First-principles data

Calculations on Al3N2Sb (space group P3m1) with DFT-PBEsol (remark: doubtful) yield a density of states within about 0.2 eV of the Fermi level of 0.169 states/eV per atom.